First-principles data

- InGa3 (I4/mmm), (100) surface, 10.2 Å film: r²SCAN work function 4.23 eV
- Ni5Ge (C2/m), (100) surface, 11.0 Å film: r2SCAN+rVV10 work function 4.44 eV
- Pd2TeSe6 (P-31m), (0001) surface, 19.4 Å film: HSE (remark: doubtful: this k-mesh is coarse for a metal) work function 5.17 eV
- Ru₂PtAl₃ (No. 123), (101) surface plane, slab thickness = 5.7 Å: GGA-PBEsol work function 4.07 eV
- Sc₃Pd₂In₃ (No. 189), (101̄0) surface plane, slab thickness = 19.2 Å: r2SCAN+rVV10+SOC work function 3.71 eV
- Ti₃MoGa₂ (No. 123), (110) surface plane, slab thickness = 4.5 Å: HSEsol work function 4.79 eV
- Pt₂Pd₃Cu (No. 123), (101) surface plane, slab thickness = 10.7 Å: TASK work function 4.46 eV
- YCuBi₂ (No. 129), (100) surface plane, slab thickness = 6.7 Å: r²SCAN work function 4.19 eV
- MnSbTe, neutral Te(Sb) in a sheet, periodic cell with 36 atoms: GGA-PBEsol (remark: doubtful) work function 4.37 eV
- Hf3PtCu2Zn3 (P-62m), (10-10) surface, 5.9 Å film: r²SCAN work function 3.72 eV
- Ti2Ge (I4/mcm), (101) surface, 3.9 Å film: r²SCAN work function 3.87 eV
- MoReS₄ (No. 12), 2D sheet, 1L: r2SCAN+D3(BJ) work function 5.95 eV